DFT results

We ran r2SCAN on Sr7Ge6 (space group #62) and found that its average Sr Bader charge is 1.32 e and its average Ge Bader charge is -1.53 e.
When BiAsO3 (space group #14) is calculated with r²SCAN+rVV10, the average Bi Bader charge is 1.98 e, the average As Bader charge is 1.74 e and the average O Bader charge is -1.24 e.
We ran r²SCAN+rVV10 on Cu2Ca3Ge2P4 (space group #164) and found that its average Ca Bader charge is 1.41 e, its average Cu Bader charge is -0.11 e, its average Ge Bader charge is 0.48 e and its average P Bader charge is -1.25 e.
When LaFe4Cm3O12 (space group #6) is calculated with r²SCAN+U, the average La Bader charge is 2.15 e, the average Fe Bader charge is 1.89 e, the average QTAIM charge on Cm is 2.13 e and the average O Bader charge is -1.34 e.
When Ba2PtGe (space group R3m) is calculated with r²SCAN+rVV10, the average Ba Bader charge is 0.90 e, the average Pt Bader charge is -1.28 e and the average Ge Bader charge is -0.52 e.
We ran r2SCAN on In2Ti6Si (space group #189) and found that its average Ti Bader charge is 0.89 e, its average In Bader charge is -1.52 e and its average Si Bader charge is -2.32 e.
We ran r²SCAN+rVV10 on SrAs3 (space group #12) and found that its average Sr Bader charge is 1.44 e and its average As Bader charge is -0.48 e.
When Ga4MgSc5 (space group #123) is calculated with r2SCAN, the average Sc Bader charge is 1.30 e and the average Ga Bader charge is -1.54 e.